Simulation summary

r2SCAN gives type-A NiSi2 contact on Si(111), NiSi2(111)∥Si(111), with S dopant atoms on interfacial Si sites (1.95 x 10^14 cm^-2) (remark: a lone dopant may differ; an idealized interface; this method failed its lab check) an electron barrier height of 0.26 eV and a ΦBp of 0.52 eV.
r2SCAN with HSE06 band edges gives ZrSi2 on Si(110), with segregated As (remark: this method failed its lab check) a φBn of 0.40 eV and a φBp of 0.72 eV.